Simulation summary

- SnAlCa6O2 (space group Fm-3m, No. 225), biaxially strained by +3% in the (001) plane: HSE DOS within ~0.2 eV of E_F 0.249 states/eV per atom
- PtCsF6 (space group R-3m, No. 166), uniaxial [1-100] strain of -3%: PET-MAD-S 1.6 (machine-learned potential) atomic volume 18.1 A^3/atom
- In5Pd2Ba (space group Immm, No. 71): WC (remark: doubtful: it includes the strain energy of another functional's geometry) formation energy from the elements -0.52 eV atom⁻¹
- AlGa2B2P5 (space group R3m, No. 160), R3m atomic arrangement with 43% mixed pairs: HSE (remark: doubtful: it includes the strain energy of another functional's geometry) energy relative to the R3m ordering with 14% unlike pairs 14.64 meV per atom